Q: What does PBEsol give for a (111)-oriented surface of CsCl-type OsAl?
A: The WF is 4.86 eV.

Q: What does r2SCAN give for a (202̄1)-oriented surface of Ir3 Ni2 Tb1 [P6/mmm, hexagonal] (nonmagnetic calculation)?
A: The WF is 4.36 eV.